Simulation summary

kesterite-type Ag2ZnGeS4 | strained cells' levels (r2SCAN, without spin-orbit coupling) | hole deformation potential: 2.6 eV
RbInTe2 [I4/mcm, no. 140] | strained cells' levels (r2SCAN, without spin-orbit coupling) | hole deformation potential: 0.9 eV
ordered ZnTe0.5S0.5 [Cm, no. 8] | strained cells' levels (r2SCAN, without spin-orbit coupling) | hole deformation potential: 3.0 eV
ZnInSbTe [R3m, no. 160] | strained cells' levels (r2SCAN, without spin-orbit coupling) | hole deformation potential: 3.2 eV
Ba3(CO3)Cl4 [Pnma, no. 62] | strained cells' levels (r2SCAN, without spin-orbit coupling) | hole deformation potential: 0.7 eV
ordered Ga0.2Al0.8Sb [I-4, no. 82], temperature: 900, bands: hse06, carriers: holes, doping: 19 | strained cells' levels (r2SCAN, without spin-orbit coupling) | hole deformation potential: 2.3 eV
Na4ZnP2 [R-3m, no. 166] | strained cells' levels (r2SCAN, without spin-orbit coupling) | hole deformation potential: 1.4 eV
ordered Hg0.4Cd0.4Zn0.2Te [I-4m2, no. 119] | strained cells' levels (r2SCAN, without spin-orbit coupling) | hole deformation potential: 2.6 eV
ordered Mg0.75Hg0.25Te [I-42m, no. 121], temperature: 600, bands: hse06, carriers: holes, doping: 19 | strained cells' levels (r2SCAN, without spin-orbit coupling) | hole deformation potential: 1.0 eV
Ag2SiTe2Se [Cmc21, no. 36], temperature: 300, bands: hse06, carriers: holes, doping: 19 | strained cells' levels (r2SCAN, without spin-orbit coupling) | hole deformation potential: 2.6 eV
CdAl4Sb4S [I-4, no. 82], temperature: 600, bands: hse06, carriers: holes, doping: 19 | strained cells' levels (r2SCAN, without spin-orbit coupling) | hole deformation potential: 1.5 eV
Cd3Te2Se [Cc, no. 9], temperature: 600, bands: hse06, carriers: holes, doping: 19 | strained cells' levels (r2SCAN, without spin-orbit coupling) | hole deformation potential: 1.9 eV
ordered Mg0.5Hg0.25Zn0.25Se [I-42m, no. 121] | strained cells' levels (r2SCAN, without spin-orbit coupling) | hole deformation potential: 1.1 eV
Ba3NbAs3O [Pnma, no. 62] | strained cells' levels (r2SCAN, without spin-orbit coupling) | hole deformation potential: 2.1 eV
Sr4BiAsO [I4mm, no. 107] | strained cells' levels (r2SCAN, without spin-orbit coupling) | hole deformation potential: 3.4 eV
Bi2TeS2 [R-3m, no. 166] | strained cells' levels (r2SCAN, without spin-orbit coupling) | hole deformation potential: 3.8 eV